{"formula": "Pb2OF5", "sg": "C2/m", "xc": "PBE", "hole mass (harmonic mean over directions) [m_e]": 1.372}
{"formula": "sodium orthovanadate", "sg": "I-42m", "case": "on the lattice of Ag3VO4", "xc": "r2SCAN+SOC", "remark": "doubtful", "hole mass (harmonic mean over directions) [m_e]": 5.578}
{"formula": "Mg5ZnO6", "sg": "Cmmm", "xc": "optB88-vdW", "hole mass (harmonic mean over directions) [m_e]": 0.856}
{"formula": "SnCO4", "sg": "Cc", "xc": "LAK", "remark": "doubtful", "hole mass (harmonic mean over directions) [m_e]": 5.438}